A surface Hf atom (bonded to 6 O; 0.9 Å below the adsorbate-free surface's top heavy atom) beside reacted Cl2 (split into Cl (on Hf) and Cl (on O)) on bare monoclinic HfO2(001) (coverage 0.95 per nm²) was studied in r2SCAN ΔSCF on r2SCAN+rVV10 geometries (remark: its lab check passed, but had no case like this; the surface is metastable, as it has a lower form; other products may be lower; less sure for a transition metal in a compound), where its Hf 4f7/2 relative binding energy (substrate line set to zero) equals -0.10 eV, its initial-state contribution to the Hf 4f7/2 core-level shift relative to the substrate peak equals -0.30 eV and its final-state contribution to the Hf 4f7/2 core-level shift relative to the substrate peak equals 0.20 eV.